First-principles data

| crystal | space group | method | permittivity at 633 nm (ε1) | permittivity at 633 nm (ε2) |
|---|---|---|---|---|
| RhAl2 | I4/mmm, #139 | DFT-r2SCAN | 13 | 13 |
| La2GeN | Cmcm, #63 | DFT-r2SCAN | 6.0 | 11 |
| BiZrS2 | R-3m, #166 | DFT-r2SCAN | -0.64 | 5.6 |
| Mg2Pt2Al | Immm, #71 | DFT-r2SCAN | -5.4 | 4.8 |
| Ni4GaP | Pmc21, #26 | DFT-r2SCAN | 1.6 | 22 |
| Sc3Ag4Ge2 | P-62m, #189 | DFT-r2SCAN | 6.5 | 21 |
| Zr2Pt9Ag | P4/mmm, #123 | DFT-r2SCAN | 6.2 | 38 |
| Ca6CuN | C2/m, #12 | r²SCAN+rVV10 | -4.8 | 5.0 |
| TiCu4Zn3 | P4/mmm, #123 | DFT-r2SCAN | 2.0 | 18 |
| Y2Sc2O | P4/mmm | DFT-r2SCAN | -0.88 | 11 |
| Mg5ZnGa4 | P4/mmm | DFT-r2SCAN | -24 | 4.4 |
| Ag6Au5Zn | Immm, #71 | DFT-r2SCAN | -16 | 2.9 |
| La6CoSn2 | Fm-3m, #225 | DFT-r2SCAN | -0.23 | 16 |
| Ho5Ni2Bi | I4/mcm, #140 | DFT-r2SCAN | -1.4 | 18 |
| Hf6MnRu5 | Immm, #71 | DFT-r2SCAN | 14 | 26 |
| Sr2Pt4In3Sb | P-4m2 | DFT-r2SCAN | -12 | 13 |
| HfZrBiAs | P-3m1 | DFT-r2SCAN | 6.1 | 16 |
| TiNiAuAl | F-43m, #216 | DFT-r2SCAN | 6.9 | 14 |
| Y2Ga5 | C2/m, #12 | DFT-r2SCAN | 5.9 | 22 |
| YNb2Ir2 | I4/mmm, #139 | DFT-r2SCAN | 7.7 | 18 |
| Sr3Cu2Ga4 | C2/m | DFT-r2SCAN | -4.2 | 13 |
| ordered LaZn2In0.5Al1.5 | P-4m2, #115 | DFT-r2SCAN | 2.3 | 27 |
| Ca3Pd2In3Ge | P-62m | DFT-r2SCAN | 1.5 | 19 |
| Sr2AuIn5 | Cmcm, #63 | DFT-r2SCAN | -6.3 | 24 |